Computed values

In the lab, unstrained EuLi2GeS4 (tetragonal, I-42m) shows a = 6.545, c = 7.696 Å (173 K) and a density of 3.694 g/cm³ (173 K, calculated from X-ray cell). Within GGA-PBEsol, EuLi2GeS4 (space group No. 121) (+0.75% (100) biaxial strain) is found to have a lattice parameter c of 7.504 Å, a density of 3.844 g/cm^3, a mean distance to the closest neighbouring atom of 2.375 Å, a minimum first-shell coordination distance d_min of S of 2.227 Å, a maximum first-shell bond length around sulfur of 2.432 Å and a (100) out-of-plane strain of -0.439 %.

Within GGA-PBEsol, La8P3NS3 (space group R-3m) (+2% biaxial strain in the (10-10) plane) is found to have a lattice parameter c of 20.46 Å, a density of 5.402 g/cm^3, a mean distance to the closest neighbouring atom of 2.799 Å, a minimum first-shell coordination distance d_min of S of 2.927 Å, a maximum first-shell bond length around sulfur of 2.984 Å and a (10-10) out-of-plane strain of -1.907 %.

GaAu3Sr (space group No. 107) was studied in GGA-PBEsol (remark: doubtful), where its lattice parameter c equals 10.62 Å.

Within r²SCAN, Pb2RuCaO6 (space group No. 148) (uniaxial strain ∥ [1-100]: +1.5%) is found to have a lattice parameter c of 13.50 Å, a density of 7.814 g/cm^3, a mean distance to the closest neighbouring atom of 2.072 Å, a minimum first-shell coordination distance d_min of O of 1.924 Å, a maximum first-shell bond length around oxygen of 1.936 Å and a mean strain normal to the load axis of -0.496 %.